{"formula": "ScGaTe3", "sg": "Pnma", "case": "hydrogen interstitial defect", "xc": "r2SCAN, against HSE06's band edges", "position of the defect's donor level below E_CBM [eV]": 0.80, "acceptor charge transition level referenced to the VBM [eV]": 0.52, "ionisation energy of the defect's deepest level with respect to the closer band edge [eV]": 0.52, "formation energy of interstitial H⁺ with the Fermi level at the valence band maximum [eV]": 1.38}
{"formula": "Ca4BiI5", "sg": "C2/m", "case": "hydrogen interstitial defect", "xc": "r2SCAN+rVV10, against HSE06's band edges", "position of the defect's donor level below E_CBM [eV]": 1.31, "acceptor charge transition level referenced to the VBM [eV]": 0.65, "ionisation energy of the defect's deepest level with respect to the closer band edge [eV]": 0.65}
{"formula": "Cs2CuVSe4", "sg": "Fddd", "case": "substitutional zinc impurity at the copper site", "xc": "r2SCAN+rVV10, against HSE06's band edges", "position of the defect's donor level below E_CBM [eV]": 1.14, "acceptor charge transition level referenced to the VBM [eV]": 1.58, "ionisation energy of the defect's deepest level with respect to the closer band edge [eV]": 0.83}
{"formula": "Al2Nb3SeI13", "sg": "P1", "case": "hydrogen interstitial defect", "xc": "r2SCAN+rVV10, against HSE06's band edges", "position of the defect's donor level below E_CBM [eV]": 0.77, "acceptor charge transition level referenced to the VBM [eV]": 0.71, "ionisation energy of the defect's deepest level with respect to the closer band edge [eV]": 0.59, "formation energy of interstitial H⁺ with the Fermi level at the valence band maximum [eV]": 0.53}